r2SCAN+rVV10 and r2SCAN predicts that Hf1 S6 Ti1 (Pm) has a largest longitudinal e of 0.11 C/m², a largest longitudinal d of 2.0 pC/N, a largest shear d of 2.2 pC/N, a size of hydrostatic d of 1.5 pC/N, a largest longitudinal g of 36.1 mV m/N and a largest thickness coupling k2 of 0.4 %.
DFT-r2SCAN gives InCr3S5 (C2/m) a formation energy of -0.95 eV per atom.
HSE06 with spin–orbit coupling gives free holes in Al1 N2 Sc1 (Pmc21) a Seebeck coefficient at 300 K (doping 1e+18 per cm³) of 586 μV/K, a Seebeck coefficient at 300 K (doping 1e+19 per cm³) of 391 μV/K, a Seebeck coefficient at 300 K (doping 1e+20 per cm³) of 218 μV/K and a Seebeck coefficient at 300 K (doping 1e+21 per cm³) of 96 μV/K.
DFT-r2SCAN predicts that Ba1 Cu4 O17 P4 Ti1 (P4212) has a calculated band gap of 1.84 eV.
HSE06 with spin–orbit coupling predicts that free holes in Bi2 O1 Sr4 (P21/m) has a Seebeck coefficient at 300 K (doping 1e+18 per cm³) of 300 μV/K, a Seebeck coefficient at 300 K (doping 1e+19 per cm³) of 158 μV/K, a Seebeck coefficient at 300 K (doping 1e+20 per cm³) of 77 μV/K and a Seebeck coefficient at 300 K (doping 1e+21 per cm³) of 26 μV/K.
DFT-HSE06 gives electrons in SmCdGa (P-62m) a Seebeck coefficient at 300 K (doping 1e+18 per cm³) of -14 μV/K, a Seebeck coefficient at 300 K (doping 1e+19 per cm³) of -14 μV/K, a Seebeck coefficient at 300 K (doping 1e+20 per cm³) of -13 μV/K and a Seebeck coefficient at 300 K (doping 1e+21 per cm³) of -11 μV/K.
r2SCAN+U predicts that Fe3 H6 K1 O14 S2 (R-3m) (remark: without LO-TO splitting) has a highest zone-center phonon frequency of 3600 cm⁻¹.
DFT-r2SCAN gives O8 Sn1 Sr1 V2 (C2/c) a mean phonon frequency (Sr) of 115 cm-1, a mean phonon frequency (Sn) of 203 cm-1, a mean phonon frequency (V) of 424 cm-1 and a mean phonon frequency (O) of 441 cm-1.
DFT-r2SCAN predicts that Ag1 Al2 Au1 O4 (P-6m2) (temp. 600 K) has a frequency below which heat is carried in 100 nm grains (50%) of 163 cm-1 and a frequency below which heat is carried in 100 nm grains (90%) of 414 cm-1.
r2SCAN+U predicts that As1 Mn1 O6 Pt1 (C2/c) (temp. 300 K) has a frequency below which heat is carried (50%) of 79 cm-1 and a frequency below which heat is carried (90%) of 166 cm-1.
DFT-r2SCAN predicts that γ-Er2Si2O7 has a vibrational free energy (50 K) of 83 meV/atom, a vibrational free energy (100 K) of 82 meV/atom, a vibrational free energy (200 K) of 73 meV/atom, a vibrational free energy (298 K) of 58 meV/atom, a vibrational free energy (600 K) of -20 meV/atom and a vibrational free energy (1000 K) of -176 meV/atom.
r2SCAN+rVV10 predicts that Ag1 Ba1 Sc1 Te3 (Cmcm) has an isochoric specific heat at 298 K of 0.217 J/(g K).